First-principles data

| compound | symmetry | system | functional | V/N [Å³/atom] |
|---|---|---|---|---|
| B$_4$PAs$_2$Sb | R3m | +1% (11$\bar{2}$0) biaxial strain | GFN1-xTB (tight binding) | 13.8 |
| SrCd$_3$In$_6$O$_{12}$Te | R3m | - | TM | 20.9 |
| BaCa3O4 | Cmmm | - | MACE-MPA-0 (machine-learned potential) | 16.1 |
| LiZnSH | R-3m | - | hybrid DFT (HSE06) | 14.7 |